## Zn2Co3Ge2, film with its surfaces parallel to the (0001) planes, film thickness ~13 Å, plane indexed on the ordered lattice, Cd replacing the outermost Zn atoms
DFT (PBEsol) results
average distance from each atom to its closest neighbor: 2.416 angstrom
separation of the outermost nuclei along the surface normal: 12.12 angstrom
distance from a substituted site to the nearest host atom in the film: 2.705 angstrom